Task: estimate the optPBE-vdW result for a sheet of Hf2Zr2TiSe10 (Cm) (1 layer).
Answer: electron affinity 5.40 eV

Task: estimate the mBEEF result for the (100) surface plane of ordered Si$_{0.5}$Sn$_{0.5}$ (Pnnm, no. 58) (slab thickness 12.0 Å, H-passivated).
Answer: electron affinity 3.62 eV